We ran optB88-vdW on the (11-20) facet of ordered Sn<sub>0.5</sub>Ge<sub>0.25</sub>Si<sub>0.25</sub> [R3m] (8.6-Å-thick slab passivated with hydrogen) and found that its calculated VBM–CBM gap is 0.88 eV.